{"compound": "La2MnAlO6", "space_group": "No. 123", "method": "PBEsol", "remark": "doubtful", "lowest optical phonon at the zone centre (negative if imaginary) [cm⁻¹]": -101.7}
{"compound": "Rb2ScSbSe4", "space_group": "No. 10", "method": "PBEsol", "lowest optical phonon at the zone centre (negative if imaginary) [cm⁻¹]": 52.60, "mean electronic relative permittivity": 8.535, "long-wavelength refractive index (mean over directions)": 2.921}
{"compound": "In2AlS4", "space_group": "No. 82", "method": "MS-B86bl", "volume [Å³/atom]": 27.0}
{"compound": "Hf2SnS5Se", "space_group": "No. 156", "system": "(0001) biaxial strain, ε = -1.5%", "method": "rev-vdW-DF2", "energy relative to the unstrained cell [meV/atom]": 5.390, "mean in-plane stress, positive in tension [GPa]": -2.488}
{"compound": "YSc3In2N6", "space_group": "No. 38", "method": "rSCAN", "mean electron mass [m_e]": 0.42}
{"compound": "AgH2OCl", "space_group": "No. 51", "method": "r2SCAN", "calculated band gap [eV]": 2.02}
{"compound": "VPO5", "space_group": "No. 129", "system": "initial space group P4/nmm", "method": "r2SCAN", "energy of formation [eV/atom]": -2.45, "experimental value": "VPO5 (phase not stated): formation enthalpy = -1658.5 kJ/mol, or -2.4556 eV/atom (298 K)"}
{"compound": "Au2CdSiSe4", "space_group": "No. 121", "method": "PET-MAD-S 1.6 (machine-learned potential)", "energy of formation [eV/atom]": -0.27}